We ran r2SCAN+rVV10 on W2SiS6 (Aem2) and found that its magnetic moment per atom is 0.00 μ_B/atom.